First-principles data

Formula; Space group; Case; Theory; Result
HfWN2; P-6m2; (11-20) surface, 7.4 Å film; PBE; vacuum work function 4.2 eV
(001) rock-salt thorium mononitride surface; Fm-3m, no. 225; 7.7 Å film; MACE-MPA-0 (machine-learned potential); surface energy γ 1.1 J/m2